First-principles data

NaSnC6 (#2), element: Sn
functional: r²SCAN+rVV10, calibrated
isomer shift of ¹¹⁹Sn: 2.24 mm/s